First-principles data

Q: What does rev-vdW-DF2 give for the reaction AlH(N(CH3)2)2* → AlH(N(CH3)2)* + N(CH3)2* on Al/Ru-terminated RuAl(110)?
A: The d(Al–N) at the transition state for the bond being cleaved is 2.25 Å, the TS imaginary mode frequency with a frozen slab (absolute value) is 95 cm⁻¹, the transition-state net Bader charge of the adsorbate is 0.16 e and the zero-point vibrational energy correction to the forward reaction barrier is 0.02 eV.